Task: estimate the r²SCAN+rVV10 result for ZrCl4 on an a-SiO2 slab with surface densities of 2.1 trimethylsiloxy and 2.1 OH per nm² (coverage 0.69 × 10¹⁴ cm⁻², molecular state) (remark: distant slab atoms move, so it may depend on the cell's size; one small patch, and a learned potential made the glass; the surface is metastable, as it has a lower form).
Answer: shortest interfacial Zr-O bond, adsorbate Zr to substrate O 2.32 Å and largest Δd(Zr-Cl) on adsorption 0.104 Å